Calculated properties

formula & system & method & remark & BE(O 1s) relative to E$_{vac}$ of the surface prior to adsorption (single-line experimental calibration) [eV] & binding energy offset of the oxygen 1s photoemission peak from the substrate's own peak [eV] \\
\hline
fluorinated (001)-oriented m-HfO$_{2}$ slab with 7.6 bridge-bonded F atoms per nm² & O atom (bonded to C) of intact adsorbed CO, 0.95 nm⁻² coverage & HSE06 ΔSCF on r2SCAN+rVV10 geometries & its lab check passed, but had no case like this; one of several forms of this termination; the surface is metastable, as it has a lower form; less sure, as electrons probably drifted into a level that the hole pulls down & 541.81 & 5.33 \\